First-principles data

When the Ba₄SbBr₅ (010) surface in C2/m, no. 12 (9.8 Å thick layer) is calculated with PBEsol, the EA is 2.88 eV.
We ran HSE06 on the CsPb₂Cl₅ (100) surface in Immm, no. 71 (10.8 Å thick layer) and found that its EA is 2.62 eV.
We ran rMS-RPBEl on the NaAgCdSe₂ (112̄0) surface in P3m1, no. 156 (4.3 Å thick layer) and found that its EA is 2.31 eV.
We ran PBEsol on the Sn₅HgSe₆ (010) surface in C2/m, no. 12 (12.5 Å thick layer) and found that its EA is 4.04 eV.